{"formula": "AlP", "sg": "F-43m", "case": "in tension along [110], other stresses relaxed", "xc": "r²SCAN", "distance between the Al-P neighbours that the load stretches most (at 12.5% tensile strain) [Å]": 2.482, "distance between the Al-P neighbours that the load stretches most (at 15% tensile strain) [Å]": 2.508, "distance between the Al-P neighbours that the load stretches most (at 17.5% tensile strain) [Å]": 2.535, "distance between the Al-P neighbours that the load stretches most (at 20% tensile strain) [Å]": 2.562, "distance between the Al-P neighbours that the load stretches most (at 22.5% tensile strain) [Å]": 2.590, "distance between the Al-P neighbours that the load stretches most (at 25% tensile strain) [Å]": 2.617}